Computed values

breaking of the Zr-O bond in a cluster model of ZrO2, ZrF3-OZr(OH)3, on reaction with H3PO4 in the aqueous phase, 3 additional explicit waters, etchant concentration 1 mol/L, via initial coordination of the entering group to the metal by ωB97M-V/C-PCM//B3LYP-D4 (remark: this method missed its lab check; the metal has fewer neighbors than in many solids, so may react far more easily than its film; the metal may hold too few waters; ωB97M-V's barriers on metals are below measured ones; forms with a further bridge, which can be much lower, were left out) → Gibbs energy barrier at 25 °C (largest rise from the reactants or any minimum reached first) 55.5 kJ/mol, log10 of the Eyring rate per bond in s⁻¹ (25 °C, 1 mol/L of etchant) 3.1
rhombohedral AlLaO3, Sb_Al, μ_tot(q = +2) = 0 μB, μ_tot(q = +1) = 1 μB by HISS (remark: one charge is never the lowest (negative U); this method missed its lab check) → transition level above valence band (+2/+1) 5.82 eV, transition level below conduction band (+2/+1) 0.34 eV
amorphous Si2N2O with one added Ir atom, charge +1, Fermi level at the gap centre, ⟨lowest-energy site⟩ averaged over the simulation cells by r2SCAN+rVV10 on r2SCAN geometries (remark: not checked against measurements; a learned potential made the glass; the guest binds to a flaw of the glass in some cells) → solution energy (against bulk Ir) 3.83 eV, solution energy (against a free Ir atom) -3.75 eV
SiH3CH3(ads) → CH3(ads) + SiH3(ads) on Si-terminated TiSi2(111) (C54 phase) precovered with 8.8×10¹⁴ Si atoms/cm², supercell area of 1.36 nm² by rev-vdW-DF2 → C-Si distance in the transition state (breaking bond) 2.24 Å, magnitude of the transition state's imaginary frequency (rigid slab) 292 cm-1, net Bader charge on the adsorbate in the transition state 0.01 e, zero-point correction to the forward barrier -0.04 eV
dissociation of adsorbed RhH(CO)4 into adsorbed Rh(CO)4 and H on Rh(111) by r2SCAN+rVV10//rev-vdW-DF2 (remark: the same calculation in rev-vdW-DF2 missed its lab check; it probably has a faster way to split; the slab's lower magnetic state isn't used) → energy of the transition state relative to the gas-phase reactant -4.35 eV
W_4 on clean monoclinic WO3(001), most favorable adsorption geometry found, cluster unreacted with the surface by GGA-PBEsol (remark: the same calculation in r2SCAN+rVV10 missed its lab check; may include a change of the surface itself; an atom lies within the surface; rests on an intact structure that is metastable against reacting with the surface) → binding energy per atom against isolated adatoms (positive if bound) -0.51 eV, energy to detach one atom as an isolated adatom -0.70 eV, energy per atom relative to the bulk metal 2.12 eV, binding energy per atom against free atoms (positive if bound) 7.03 eV
luzonite AlGa3As4 in P-43m, Cr_Al, chemically ordered alloy by DD-RSH-CAM → distance from the Cr atom to its nearest neighbour, As (charge +1) 2.47 Å, displacement of the Cr atom from the lattice site (charge +1) 0.02 Å, distance from the Cr atom to its nearest neighbour, As (charge 0) 2.48 Å, displacement of the Cr atom from the lattice site (charge 0) 0.14 Å, distance from the Cr atom to its nearest neighbour, As (charge -1) 2.52 Å, displacement of the Cr atom from the lattice site (charge -1) 0.00 Å
Ga vacancy with added H near the interface of amorphous SiO2 on β-Ga2O3(-201), at a depth of 2.5 Å inside the β-Ga2O3, measured from interface 1 by HSE (remark: one site in one model; a metastable level; includes a wider rearrangement of the stack; this method missed its lab check) → transition level above valence band of β-Ga2O3 (0/-1) 2.62 eV
amorphous Zn2SiO4 with one added Ag atom, net charge +1, mean of the cells by DD-PBE0 on r2SCAN geometries (remark: not checked against measurements; a learned potential made the glass) → barrier to migrate 10 Å from its lowest site 1.92 eV
zincblende GaP, Ti_Ga, μ_tot(q = 0) = 1 μB, μ_tot(q = -1) = 2 μB by HISS (remark: such barriers missed their lab check, and real ones can be far lower) → classical capture barrier from the configuration-coordinate curves (electron capture at charge 0) 1.40 eV, Marcus capture barrier (electron capture at charge 0) 1.23 eV
a-Y2Si2O7, one H2 molecule, at one cell's bottleneck, in a ring of 3 Y, 2 Si and 5 O atoms, centred 1.8 Å from the nearest atom of the undisturbed glass, closest contact H to O 1.93 Å by r2SCAN+rVV10 (remark: a learned potential made the glass; bonds of the glass change) → length of the hop over the barrier 4.3 Å, largest net move of an atom of the glass in the hop over the barrier 0.3 Å, barrier of that single hop from its shallower side (at coarser settings) 0.26 eV, barrier of that single hop from its deeper side (at coarser settings) 1.53 eV
Si0.5Ge0.5(100)-(2×1), with one Cl on each dimer atom, etch step (*Ge)SiCl3 + Cl(g) → *Ge• + SiCl4(g) (Cl• breaking the last Si-Ge back bond, from the Si side; once the site has reacted with 2 Cl2), at a site where one Si atom starts bonded to Cl at 2.07, Cl at 2.07, Cl at 2.09, Cl at 2.68, Ge at 2.55 Å, 1.22 nm² cell by transition-state theory on RPBE//r2SCAN+rVV10 (remark: r2SCAN+rVV10 missed its lab check on barriers; includes the strain of a crowded layer; one random arrangement of the alloy; semilocal DFT tends to lower or remove radicals' barriers; without the halogen atom's spin-orbit coupling) → log10 of the rate of crossing the barrier in s⁻¹ (from the gas at 1 Torr, per free site, 25 °C) -0.4, log10 of the rate of crossing the barrier in s⁻¹ (from the gas at 1 Torr, per free site, 250 °C) 1.7, log10 of the rate of crossing the barrier in s⁻¹ (from the gas at 1 Torr, per free site, 600 °C) 2.8
one Ti adatom at the A step of Ag(111), the step with a square microfacet by transition-state theory on PBEsol with r2SCAN+rVV10's prefactor (remark: the same calculation in r2SCAN+rVV10 missed its lab check on barriers; the adatom is metastable, as it's lower once it enters or rearranges the surface) → rate per path of descending the step by a hop (25 °C) 0.17 s⁻¹, rate per path of descending the step by a hop (100 °C) 72 s⁻¹, rate per path of descending the step by a hop (250 °C) 71000 s⁻¹, rate per path of descending the step by a hop (400 °C) 3.3e+06 s⁻¹
OH-functionalized 4H-SiC(0001) with one group per top-layer Si atom, band of the bend of OH bonded to Si (the higher in wavenumber of 2 such; one mode per cell) at the reacting site before the step O-H* + HfCl4 → O-HfCl3* + HCl, 1.0 nm² surface cell by rev-vdW-DF2 (remark: an idealized termination) → harmonic wavenumber 1049 cm-1
ZrHfO4 in Pc, H_i–F_O center, O site, 1 Hf + 2 Zr neighbours at a mean 2.11 Å, net moment 0 μB at charge 0 and 1 μB at charge -1 by HSE (remark: one charge is never the lowest (negative U); the host also self-traps holes; such energies were too low in their lab check) → vertical emission energy if radiative (hole capture at charge -1) 4.30 eV
a shorted capacitor of polar (Pca21) ZrO2 (001) between Mo(110) electrodes, 8 cation planes thick, bcc Mo strained to fit the film, abrupt single-domain model, polarization counted from cubic fluorite, with 1/2 O removed and 1/2 N added for each outermost cation at its top interface, polarized away from the top interface by r2SCAN+rVV10 (remark: not checked against measurements) → shift of the top interface's electron barrier from the stoichiometric interface's -0.13 eV